Simulation summary

crystal; symmetry; theory; E_f [eV/atom]
Hf-Co-Al compound HfCo₂Al₅; I4/mmm, tetragonal; r2SCAN; -0.49
Mg-Sc-Cu-Ni compound MgSc₅Cu₃Ni₃; Imm2, orthorhombic; r2SCAN; -0.34
Hf4Co2SnSb; P-1; PET-OMat-S (machine-learned potential); -0.43
Ca-Mg-Zn compound Ca₂Mg₄Zn; R-3m, rhombohedral; LDA; -0.09